crystal; method; zero-point energy change on adsorption [eV]; net Bader charge on the adsorbate [e]; work function change on adsorption (one adsorbate per 1.29 nm²) [eV]; highest harmonic wavenumber of the adsorbate [cm-1]
PtF4/Pt(111); rev-vdW-DF2; 0.01; -0.93; 0.62; 564